First-principles data

K2NiCl6 in Fm-3m | r²SCAN+U+rVV10 | avg. Bader vol. (K): 20.0 Å^3 | avg. Bader vol. (Ni): 8.2 Å^3 | avg. Bader vol. (Cl): 27.2 Å^3
K8Co3O8 in C2/m | r²SCAN+U | avg. Bader vol. (K): 21.2 Å^3 | avg. Bader vol. (Co): 20.0 Å^3 | avg. Bader vol. (O): 19.6 Å^3
Mn2Cu2Al3 in Cmmm | r²SCAN | avg. Bader vol. (Mn): 14.9 Å^3 | avg. Bader vol. (Cu): 16.1 Å^3 | avg. Bader vol. (Al): 10.9 Å^3
NaAgCO3 in C2/c | r²SCAN | avg. Bader vol. (Na): 8.8 Å^3 | avg. Bader vol. (Ag): 18.2 Å^3 | avg. Bader vol. (C): 3.0 Å^3 | avg. Bader vol. (O): 15.5 Å^3
PdAgSn2 in P-3m1 | r²SCAN | avg. Bader vol. (Pd): 20.0 Å^3 | avg. Bader vol. (Ag): 20.6 Å^3 | avg. Bader vol. (Sn): 22.8 Å^3
Cs3CeU2S6 in C2/m | r²SCAN+rVV10 | avg. Bader vol. (Cs): 36.6 Å^3 | avg. Bader vol. (Ce): 21.0 Å^3 | avg. Bader vol. (U): 21.8 Å^3 | avg. Bader vol. (S): 32.5 Å^3
MgMn2Sb4O12 in P1 | r²SCAN+U | avg. Bader vol. (Mg): 4.8 Å^3 | avg. Bader vol. (Mn): 11.8 Å^3 | avg. Bader vol. (Sb): 11.4 Å^3 | avg. Bader vol. (O): 14.6 Å^3
GaPO2S2 in C2 | r²SCAN | avg. Bader vol. (Ga): 11.1 Å^3 | avg. Bader vol. (P): 6.0 Å^3 | avg. Bader vol. (O): 16.4 Å^3 | avg. Bader vol. (S): 30.9 Å^3
RbInI4 in R3c | r²SCAN+rVV10 | avg. Bader vol. (Rb): 30.4 Å^3 | avg. Bader vol. (In): 21.2 Å^3 | avg. Bader vol. (I): 53.8 Å^3
Sr4Ti3TaO12 in Im-3m | r²SCAN+U | avg. Bader vol. (Sr): 15.8 Å^3 | avg. Bader vol. (Ti): 6.9 Å^3 | avg. Bader vol. (Ta): 8.7 Å^3 | avg. Bader vol. (O): 12.8 Å^3
HfZrCuIn in P4mm | r²SCAN | avg. Bader vol. (Hf): 16.9 Å^3 | avg. Bader vol. (Zr): 17.1 Å^3 | avg. Bader vol. (Cu): 18.4 Å^3 | avg. Bader vol. (In): 24.5 Å^3
HgAl2TeSe3 in P1 | r²SCAN+rVV10 | avg. Bader vol. (Hg): 26.6 Å^3 | avg. Bader vol. (Al): 6.8 Å^3 | avg. Bader vol. (Te): 42.0 Å^3 | avg. Bader vol. (Se): 36.1 Å^3
La2Pd4GaSn3 in P-4m2 | r²SCAN | avg. Bader vol. (La): 23.2 Å^3 | avg. Bader vol. (Pd): 22.4 Å^3 | avg. Bader vol. (Ga): 17.6 Å^3 | avg. Bader vol. (Sn): 22.1 Å^3
LaTiSi2O7 in C2 | r²SCAN+U | avg. Bader vol. (La): 18.3 Å^3 | avg. Bader vol. (Ti): 8.7 Å^3 | avg. Bader vol. (Si): 2.8 Å^3 | avg. Bader vol. (O): 14.9 Å^3
Zr4MnPd3 in P4/mmm | r²SCAN | avg. Bader vol. (Zr): 15.4 Å^3 | avg. Bader vol. (Mn): 19.4 Å^3 | avg. Bader vol. (Pd): 22.5 Å^3
LiPb2InO6 in R3 | r²SCAN | avg. Bader vol. (Li): 3.3 Å^3 | avg. Bader vol. (Pb): 14.4 Å^3 | avg. Bader vol. (In): 11.9 Å^3 | avg. Bader vol. (O): 14.0 Å^3
Ra(BF4)2 in C2/m | r²SCAN | avg. Bader vol. (Ra): 26.6 Å^3 | avg. Bader vol. (B): 1.0 Å^3 | avg. Bader vol. (F): 14.5 Å^3
kagome-staircase manganese(II) orthovanadate | r²SCAN+U | avg. Bader vol. (Mn): 9.5 Å^3 | avg. Bader vol. (V): 7.5 Å^3 | avg. Bader vol. (O): 13.9 Å^3
MgNiIr in Imma | r²SCAN | avg. Bader vol. (Mg): 5.6 Å^3 | avg. Bader vol. (Ni): 14.0 Å^3 | avg. Bader vol. (Ir): 23.8 Å^3
NaSmCoWO6 in P21 | r²SCAN+U | avg. Bader vol. (Na): 8.1 Å^3 | avg. Bader vol. (Sm): 14.4 Å^3 | avg. Bader vol. (Co): 9.1 Å^3 | avg. Bader vol. (W): 8.6 Å^3 | avg. Bader vol. (O): 12.9 Å^3
ZrIn3 in I4/mmm | r²SCAN | avg. Bader vol. (Zr): 17.8 Å^3 | avg. Bader vol. (In): 23.9 Å^3
C8H8Cl2N4 in P-1 | r²SCAN+rVV10 | avg. Bader vol. (C): 7.6 Å^3 | avg. Bader vol. (H): 6.3 Å^3 | avg. Bader vol. (N): 14.9 Å^3 | avg. Bader vol. (Cl): 28.1 Å^3
Ba2Ag2NiO2Se2 in I4/mmm | r²SCAN | avg. Bader vol. (Ag): 19.4 Å^3 | avg. Bader vol. (Ba): 23.2 Å^3 | avg. Bader vol. (Ni): 11.6 Å^3 | avg. Bader vol. (O): 13.3 Å^3 | avg. Bader vol. (Se): 27.3 Å^3
NiTi(PO4)2 in R3 | r²SCAN+U | avg. Bader vol. (Ni): 9.7 Å^3 | avg. Bader vol. (Ti): 6.8 Å^3 | avg. Bader vol. (P): 2.8 Å^3 | avg. Bader vol. (O): 14.9 Å^3